Computed values

Task: estimate the r2SCAN on HSE06 geometries result for the complex formed by a germanium atom occupying an aluminum lattice site and a magnesium atom occupying an aluminum lattice site in 2H-AlN (charge -1, spin 1/2, about C1 symmetry, nucleus: N with 3 Al at 1.87 to 1.89 Å and 1 Ge at 2.00 Å, 2.0 Å from the atom with the most spin) (remark: this charge is never the stable one; in a test radical the isotropic part was over 25% off the all-electron value).
Answer: isotropic hyperfine parameter A$_{iso}$ of ¹⁴N 73.0 MHz and dipolar hyperfine coupling T of ¹⁴N (A∥ = A$_{iso}$ + 2T) 5.41 MHz